1. Mn3ZnGa2 in P4/mmm, No. 123: DFT (r2SCAN) electrons per atom (filled shells, Mn 3d) 5.8, band centre from the Fermi level (filled shells, Mn 3d) -2.60 eV, electrons per atom (filled shells, Zn 3d) 9.9, band centre from the Fermi level (filled shells, Zn 3d) -7.48 eV, electrons per atom (filled shells, Ga 4s) 1.2, band centre from the Fermi level (filled shells, Ga 4s) -7.20 eV
2. Sc2MgMnC in P4/mmm, No. 123: DFT (r2SCAN) (remark: With all its spins parallel, the crystal lies 261 meV per spin above this order in r2SCAN, which is far more than in the model. So its spins don't follow the model, and none of these values can be relied on) Neel temperature 851 K, mean field temperature 1280 K, Curie Weiss temperature 292 K, magnon bandwidth 403 meV, fastest magnon speed 73 km/s
3. C21H30AgF6Sb in R3, No. 146: r²SCAN+rVV10 electrons per atom (filled shells, Ag 4d) 9.7, band centre from the valence band top (filled shells, Ag 4d) -2.55 eV, electrons per atom (filled shells, C 2p) 2.9, band centre from the valence band top (filled shells, C 2p) -3.77 eV, electrons per atom (filled shells, Sb 5s) 0.6, band centre from the valence band top (filled shells, Sb 5s) -9.43 eV
4. Au2InTe3 in Cc, No. 9: r²SCAN+rVV10 bulk modulus 56 GPa
5. Ca3Al2Ge3 in Cmcm, No. 63: DFT (r2SCAN) mean Bader basin volume (Ca) 15.2 Å³, mean Bader basin volume (Al) 11.9 Å³, mean Bader basin volume (Ge) 37.6 Å³
6. Sr2PdZn3Sn4 in P-4m2, No. 115: DFT (r2SCAN) interband ε2 (3 eV) 14, interband ε2 (5 eV) 6.3
7. CsCoTiSe3 in P21/m, No. 11: r²SCAN+rVV10 quadrupole coupling size (Co) 27.4 MHz, highest NQR line (Co) 5.76 MHz, field gradient Vzz (Ti) -2.22 ×10²¹ V/m², field gradient's asymmetry (Ti) 0.05, quadrupole coupling size (Ti) 13.3 MHz, highest NQR line (Ti) 2.84 MHz
8. PtSi3As2 in P1, No. 1: DFT (r2SCAN) elastic constant (C44) 78.8 GPa, elastic constant (C55) 107 GPa, elastic constant (C66) 96.4 GPa, elastic constant (C14) 10.0 GPa, elastic constant (C15) 1.6 GPa, elastic constant (C16) -10.3 GPa